DFT results

When a single Mo adatom on one layer of pseudomorphic Ru on Rh(111) is calculated with PBEsol (remark: the added element's arrangement is assumed), the nearest-neighbor Ru distance at the lowest-energy site is 2.32 angstrom, the elevation above the unadsorbed surface's outermost atom at the energetically lowest site is 1.68 angstrom, the q_Bader at the most stable adsorption site is 0.52 e, the absolute Hirshfeld spin moment of the adatom at its most stable site is 0.00 μ_B and the energy in the hcp hollow less that in the fcc hollow is -0.364 eV. We ran PBEsol on a single Rh adatom at a square-microfacet (A-type) step on the Ru(0001) surface and found that its minimum Ru distance at the step's foot is 2.51 angstrom, its QTAIM charge at the foot of the step is -0.19 e and its magnitude of the Hirshfeld spin moment at the step's foot is 0.00 μ_B. We ran PBEsol on a single Mo adatom on Ru-substituted Cu(100) (Ru in 1/4 of the top layer) (remark: the adatom is metastable, as it's lower once it enters or rearranges the surface; the added element's arrangement is assumed) and found that its nearest-neighbor Ru distance at the lowest-energy site is 2.12 angstrom, its elevation above the unadsorbed surface's outermost atom at the energetically lowest site is 1.55 angstrom, its q_Bader at the most stable adsorption site is 0.47 e and its absolute Hirshfeld spin moment of the adatom at its most stable site is 0.88 μ_B. When an individual Ru atom on an uncovered RuAl(110) substrate is calculated with rev-vdW-DF2 (remark: functionals disagree on its spin), the shortest distance to an Ru atom at the transition state of the lowest-barrier hop is 2.28 angstrom, the adatom height at the transition state of the easiest hop, relative to the clean surface's outermost atom is 1.71 angstrom, the Bader charge at the transition state of the lowest-barrier hop is -0.70 e and the Hirshfeld spin moment (absolute value) of the diffusing adatom at the top of the lowest hopping barrier is 0.00 μ_B.